Compound & Space group & System & Theory & Remark & Calculated energy band gap [eV] \\
\hline
V2Pd3(100) slab & Cmcm, orthorhombic & 13.5 Å film & DFT (r2SCAN) & - & 0.0 \\
Cs2IrCl4Br2 & I4/mmm & (100) surface, 3.7 Å film & r2SCAN+SOC & doubtful & 0.6 \\